[DD-PBE0 on HSE06 geometries] monoclinic HfO2 (P21/c), C on O's site next to Lu on Hf's site, charge +2, spin 1/2, on the O site with 3 Hf at a mean 2.08 Å, about C1 symmetry, nucleus: Lu with 6 O at 2.13 to 2.28 Å and 1 C at 2.65 Å, part of the defect, 2.65 Å from the atom with the most spin: net spin on the atom (in its Voronoi cell) = 0.000 electrons